First-principles data

Crystal & System & Method & Remark & Result \\
\hline
H2O + GeHF(SiH3)2 → H2 + GeF(OH)(SiH3)2 (in water) & 1 molar in pure water, molecules treated as undissociated, explicit solvent omitted & PBE0-D3(BJ)/SMD//B3LYP-D4 & checked against only a few measurements & Gibbs energy of reaction at 25 °C -8.6 kJ/mol \\
interstitial H in amorphous In-Zn oxide (In:Zn = 1:1) & 162-atom sample no. 4 & HSE06 (relaxed in HSE06) & a learned potential made the glass; the activation energy is too high, to judge by measurements; corrected for the glass's own relaxation & long-range migration barrier from the deepest site (charge +1) 1.46 eV \\
Si0.5Ge0.5(100)-2×1 capped with one F per dimer atom & etch step F2(g) → F (on a further Si) + F (on its neighbour Ge and a further Si), with the surface's Ge-Si parted (the first reaction of F2 near the Ge-Ge back bond of (*Ge)2GeF2; once the site has reacted with 1 F2), surface area of 1.22 nm² per cell & HSE06-D3(BJ)//r2SCAN+rVV10 & not checked against measurements; one random arrangement of the alloy & adsorption energy before reaction (negative if bound) -0.03 eV; reaction energy (from the separated reactants to the product) -5.51 eV \\
elementary step Rh(C2H5)(CO)2* + * → Rh(C2H4)(CO)2* + H* on Rh(111) & - & rev-vdW-DF2 & this method puts whole depositions too far uphill & reaction energy (each species adsorbed separately) -0.42 eV \\
perovskite phase of CaTiO3 & (111) film clamped to the lattice of SrRuO3, space group Pc & LDA & not checked against measurements & strain energy relative to the stress-free cell 65.2 meV per formula unit; mean in-plane stress (positive if tensile) 7.5 GPa; imposed biaxial strain (positive if tensile) 2.58 % \\
NH3* → NH2* + H* on Mo(110) precovered with 10.7 F/nm² & in-plane cell area 1.12 nm² & harmonic transition-state theory on RPBE//rev-vdW-DF2 & the layer has a lower arrangement that the search missed; the barrier may be too high, as the path starts above the reactants' lowest state; any barrier to entering the layer is left out & log10 of the reaction probability per collision from the gas (300 °C, if the layer doesn't block it) -4.9 \\
gaseous BMe(OMe)2 & name: dimethoxy(methyl)borane & ωB97M-V without VV10//ωB97X-D3(BJ) & not checked against measurements & mean static electronic polarizability 9.14 Å³ \\
amorphous In-Ga-Zn oxide (In:Ga:Zn = 3:1:2) & In atom (neighbours O at 2.05, 2.09, 2.09 and 2.11 Å; nearest metal Zn at 3.14 Å; 2.36 Å from the defect) at an O vacancy (charge +2; the missing O was bonded to 2 In and 2 Zn; nearest metals Zn at 2.1 Å, In at 2.4 Å, In at 2.5 Å, Zn at 2.5 Å and In at 3.2 Å) & r2SCAN & such values missed their lab check, which had only other elements; a learned potential made the glass; the sign means little, as η is near 1 & quadrupole coupling C_Q of ¹¹⁵In 167 MHz; field-gradient asymmetry η 0.88 \\
low-density amorphous InGaZnO4 (5.53 g/cm³) & In atom (bonded to 5 O; 3.84 Å from the defect) at interstitial H (charge -1; as a hydroxyl; nearest metals Zn at 2.4 Å, Zn at 2.5 Å, Zn at 2.6 Å, In at 3.3 Å and Ga at 3.4 Å) & r2SCAN & such values missed their lab check, which had only other elements; a learned potential made the glass; it may ionize in a larger cell; metals trap two of the electrons, and in HSE06 such forms are almost never as stable as charge +1; includes a lasting rearrangement of the glass & quadrupole coupling C_Q of ¹¹⁵In 273 MHz; field-gradient asymmetry η 0.68 \\
scission of SiClI* into SiCl* and I* on Si-terminated MnP-type RhSi(011) (cell axes ordered b < a < c) & - & optB88-vdW//rev-vdW-DF2 & the same calculation in rev-vdW-DF2 missed its lab check & activation barrier from the adsorbed reactant 0.36 eV \\
pair of neutral S and Ar atoms in vacuum & unrestricted formalism, lowest electronic state obtained & scalar-relativistic Hartree-Fock & unlike r2SCAN's & net number of unpaired spins (2.2 Å apart) 2 \\
Σ21 (111) twist grain boundary in fcc Al & - & r2SCAN & - & radius of the largest interstitial hole, to the nearest nucleus 2.01 Å \\